Computed values

With r2SCAN+rVV10, we obtain for a surface Mo atom (bonded to H, O and 10 Mo; 1.2 Å below the adsorbate-free surface's top heavy atom; one of 2 alike) beside reacted SiHMe3 (split into C3H9Si (on O) and H (on Mo)) on half-monolayer (2×1) phase of O in triply coordinated sites on Mo(110) (coverage 0.89 per nm²) (remark: other products may be lower) a bond length Mo-H of 2.03 Å, a bond length Mo-O of 2.25 Å, a shortest bond length Mo-Mo of 2.57 Å and a longest bond length Mo-Mo of 3.23 Å.